Calculated properties

With GGA-PBE, we obtain for GaInPSb [Pmm2, #25] (-2.4% biaxial strain in the (001) plane, other dimensions held) (remark: without LO-TO splitting) a highest phonon wavenumber at q = 0 (without LO–TO splitting) of 306 1/cm.

Calculations on CsCl-type FeTi with SevenNet-l3i5 (machine-learned potential) (remark: without LO-TO splitting) yield a highest phonon wavenumber at q = 0 (without LO–TO splitting) of 180 1/cm.